At the r2SCAN level, an aluminum substitutional on niobium (Al_{Nb}) in A15 niobium-germanium (1 in 24) (remark: doubtful: the average over energy may be far from the value at the Fermi level itself, and can even change the other way) shows a density of states within about 0.4 eV of the Fermi level of 0.852 states/eV per atom.

According to PBEsol, HfTi3Mn2 in P4/mmm has an elastic constant C33 of 196.4 GPa, an elastic constant C44 of 21.71 GPa, a Poisson's ratio (Hill average) of 0.379, a longitudinal speed of sound in a polycrystal of 5.016 km/s, a transverse speed of sound in a polycrystal of 2.215 km/s and an elastic Debye temperature of 303.4 K.

According to PBEsol, RbKMgH4 in I4mm has a shear modulus (Hill average) of 16.37 GPa, a Young's modulus (Hill average) of 39.34 GPa, an elastic constant C11 of 48.26 GPa, an elastic constant C12 of 13.59 GPa and an elastic constant C13 of 10.02 GPa.

According to HSE06, Rb2ZrF6 in P-3m1 has a lattice constant a of 6.203 Å and a lattice constant c of 4.884 Å. In the lab, it shows a = 6.16, c = 4.82 Å (X-ray diffraction).

According to HSEsol, the (10-10) face of SrMgAl4 in P6/mmm (4.0 Å film) (remark: doubtful) has a density of states within about 0.2 eV of the Fermi level of 0.274 states/eV per atom.

At the PET-OMat-S (machine-learned potential) level, the (100) surface of HfZrTa2Si2 in I4mm (9.5 Å film) shows a surface energy of 2.29 J/m2.

At the HSE06 level, the (010) face of Y4CuIn in P21/m (13.9 Å film) shows a density of states within about 0.2 eV of the Fermi level of 0.802 states/eV per atom.

At the PBEsol level, CrRh2 in P63/mmc shows an energy of formation of -0.11 eV/atom.

According to PBEsol, a neutral W-on-Ta antisite in TaW4Mo in P21/m (24-atom cell) has a density of states within about 0.4 eV of the Fermi level of 0.431 states/eV per atom.

At the r2SCAN level, the (001) surface of SnNb2O6 in C2/c (8.3 Å film) shows an electron affinity of 4.38 eV.

According to r2SCAN+SOC, YScAu2Ga2 in P-3m1 has an energy of formation of -0.90 eV/atom.

At the WC level, L12 VCo3 shows a density of states within about 0.4 eV of the Fermi level of 1.000 states/eV per atom.